DFT-PBEsol predicts that Sn3CSi2 in Imm2 has a calculated energy gap of 0.00 eV.

hybrid DFT (HSE06) gives strontium hexafluoroplumbate in R-3m, No. 166 a calculated energy gap of 5.24 eV.

DFT-PBEsol predicts that ZrLiSi in P-6m2, No. 187 has a calculated energy gap of 0.00 eV.

DFT (r2SCAN) predicts that Pb2HfSnO6 in Imm2 (on the lattice of Pb2HfTiO6) has a calculated energy gap of 1.91 eV.

hybrid DFT (HSE06) predicts that BaMgN12 in F222, No. 22 has a calculated energy gap of 4.41 eV.

DFT-PBEsol gives Al3As2Sb in Imm2, No. 44 ((010)-plane biaxial strain: +3%) a calculated energy gap of 0.96 eV.

hybrid DFT (HSE06) predicts that ordered Mg0.75Zn0.25O in P4/nmm, No. 129 has a calculated energy gap of 4.43 eV.

r2SCAN+rVV10 gives Y4C2SbP in P-6m2 a calculated energy gap of 0.00 eV.

M06 predicts that Ga4N3P in Cm, No. 8 (at the lattice parameters of Al4N3P) has a calculated energy gap of 1.33 eV.

DFT-PBEsol gives Ag5Pt in Pmmm, No. 47 a calculated energy gap of 0.00 eV.

DFT (r2SCAN) gives niobium diphosphide in Immm, No. 71 a calculated energy gap of 0.00 eV.

HISS gives indium antimonide (-1% axial strain in the [110] direction) a calculated energy gap of 0.73 eV. When unstrained InSb (sphalerite, F-43m) is measured, the band gap is 0.18 eV (at Γ).

hybrid DFT (HSE06) gives NbRuBi in F-43m, No. 216 a calculated energy gap of 1.12 eV.

HSEsol gives TiSn2SSe5 in P3m1, No. 156 a calculated energy gap of 0.59 eV.

MN12-SX predicts that wurtzite BeO in P63mc (-1% biaxial strain in the (10-10) plane) has a calculated energy gap of 9.74 eV. When unstrained BeO (P63mc) is measured, the band gap is 10.59 eV (ground-state structure, not zinc-blende).

DFT (LDA) gives Ca2InGaAs2 in P4mm (at 3 GPa) a calculated energy gap of 0.00 eV.

hybrid DFT (HSE06) gives SnTi2CGe2 in I-4m2, No. 119 (remark: doubtful: it relaxed to a cell whose proportions differ from the given one's by over 8%) a calculated energy gap of 0.00 eV.

r2SCAN+SOC predicts that VZr3Ti2N6 in P-3m1, No. 164 has a calculated energy gap of 0.00 eV.

hybrid DFT (HSE06) predicts that 10H-silicon carbide in P3m1, No. 156 (uniaxial ε_[0001] = +1%, ε⊥ = 0) has a calculated energy gap of 2.89 eV. Measurements on unstrained SiC (6H, P63mc) find a band gap of 3.02 eV.

rev-vdW-DF2 gives K3Rh3TeSe5 in Cm a calculated energy gap of 0.66 eV.

hybrid DFT (HSE06) predicts that Ta3Mo in P2/m has a calculated energy gap of 0.00 eV.

hybrid DFT (HSE06) predicts that WAu in Cmme, No. 67 has a calculated energy gap of 0.00 eV.

hybrid DFT (HSE06) gives LiLaTe2 in R-3m, No. 166 a calculated energy gap of 1.61 eV.

WC gives CaLa2Mg in P4/mmm, No. 123 a calculated energy gap of 0.00 eV.

DFT (r2SCAN) predicts that ordered Sc0.25Ga0.5Al0.25N in P-4m2, No. 115 ((110)-plane biaxial strain: -1%) has a calculated energy gap of 2.70 eV.

DFT (LDA) predicts that La4SnSe3 in I4/mmm, No. 139 (+1.6% axial strain in the [100] direction) has a calculated energy gap of 0.00 eV.

hybrid DFT (HSE06) predicts that ordered AgZnAl0.5Ga0.5Te3 in P1, No. 1 has a calculated energy gap of 1.13 eV.

DFT-PBEsol gives copper monosulfide in P6_3mc, No. 186 a calculated energy gap of 0.00 eV.

hybrid DFT (HSE06) gives NaBaAs in P63/mmc a calculated energy gap of 0.24 eV.

DFT (LDA) predicts that InAl2P2As in I-4m2, No. 119 has a calculated energy gap of 1.42 eV.

HSE06+D3(BJ) gives BiSbTe5 in Cm, No. 8 (-1% axial strain in the [010] direction) a calculated energy gap of 0.80 eV.

HISS+SOC predicts that RbHgAlF6 in P312 has a calculated energy gap of 6.13 eV.